| Compound | Case | Theory | Remark | Result |
|---|---|---|---|---|
| wurtzite AlN alloyed with Lu at 8.33% of the cation sites | (0001) film at +3% biaxial strain, one quasi-random Al44Lu4N48 cell, uniform polarization reversal through the layered hexagonal structure | LDA | the same calculation in r2SCAN+rVV10 missed its lab check; real films switch at far lower fields | theoretical intrinsic coercivity from the steepest slope of the polarization-reversal path, forward 19.0 MV/cm; intrinsic coercive field for backward switching, from the steepest slope of the energy path 19.0 MV/cm |
| amorphous In-Ga-Zn oxide (In:Ga:Zn = 4:1:1) | In atom (neighbours O at 2.04, 2.12, 2.12 and 2.31 Å; H at 1.87 Å; nearest metal Zn at 3.19 Å; 1.87 Å from the defect) at an O vacancy holding one H (charge +1; as H on metal; the missing O was bonded to 3 In and 1 Zn; nearest metals In at 2.0 Å, In at 2.2 Å, Zn at 2.3 Å, In at 2.4 Å and Zn at 3.2 Å) | LAK ΔSCF on r2SCAN geometries | not checked against measurements; a learned potential made the glass; without the cell's charged background, about 0.2 eV higher per unit of positive charge | XPS chemical shift ΔEb of the In 3d level relative to its mean in the defect-free film 0.19 eV |
| bare Mo(110) surface | reaction Mo(PhEt)2 → C16H19Mo* + H* (by C-H scission; Mo(PhEt)2 = bis(ethylbenzene)molybdenum) at a full inhibitor layer of ethanol (bound by EtOH → C2H5O* + ½ H2; 5.9 per nm²), 1.54 nm² cell, gas at 10 Pa | transition-state theory on optB88-vdW//r2SCAN+rVV10 | not checked against measurements; an unconfirmed saddle; assumes that the H is carried off; with estimated vibrations | log10 of the net turnover frequency in s⁻¹ at 150 °C, neglecting competing reactions -7.5; log10 of the net turnover frequency in s⁻¹ at 250 °C, neglecting competing reactions -6.5; log10 of the net turnover frequency in s⁻¹ at 350 °C, neglecting competing reactions -5.8 |
| 2-atom Mn cluster on the Cu(111) surface | lowest form found, unreacted with the surface | RPBE | the same calculation in r2SCAN+rVV10 missed its lab check | energy per atom to break the cluster up completely into isolated adatoms on the surface 0.02 eV; energy cost of splitting off one atom as an isolated adatom 0.05 eV; mean adsorption energy per atom relative to free atoms (positive = exothermic) 2.07 eV |
| α-cristobalite SiO2(101) slab bearing 4.9 single silanols (≡Si-OH) per square nanometer of surface | band of the skeletal bend at Hf bonded to three Cl and two O (mixed with the torsion of OH bonded to Si; Hf-O stretch of OH bonded to two Hf; one mode per cell) at the reacting site after the step Hf-O-H* + HfCl4 → Hf-O-HfCl3* + HCl (earlier: HfCl4 binds at O-H and loses Cl as HCl, then H2O replaces the grafted group's Cl with OH, releasing HCl (three times)), 1.6 nm² cell | r2SCAN+rVV10 | not checked against measurements; the product may have lower forms | IR intensity per cell with the field normal to the surface 0.7 km/mol |
| shorted MIM capacitor with a wurtzite Al0.67Sc0.33N(0001) dielectric and Rh(111) electrodes | 8 cation planes thick, ordered alloy with zigzag chains of the rarer cation, fcc Rh strained to fit the film, abrupt single-domain model | LDA on r2SCAN+rVV10 geometries | not checked against measurements | out-of-plane internal field E_int in the film (positive if parallel to the polarization) 0.4 MV/cm |
| bilayer of α-In2Se3-type Ga2S3 (fourfold side down) on α-In2Se3-type Ga2S3 (fourfold side up) in AcBbA CbBaC stacking | sites lettered from the bottom, anions in capitals | LDA | not checked against measurements | VBM relative to the vacuum level above -6.923 eV; CB edge position vs. top vacuum level -5.377 eV |
| amorphous Al2O3 with 7.2 OH per nm² | inhibitor layer of (dimethylamino)dimethyl(3,3,3-trifluoropropyl)silane (bound by SiMe2(C2H4CF3)(NMe2) + H* → SiC5H10F3* + C2H7N), 1.11 nm² cell, 0.9 molecules per nm² | r2SCAN+rVV10 | one patch of a glass that a learned potential made; the slab has a lower form | A_vdW/A_surface, with A_vdW the area covered by the molecules' van der Waals spheres 0.43; largest opening diameter 5.9 Å; ⟨z_top⟩ of the adsorbed molecules relative to the surface 3.6 Å |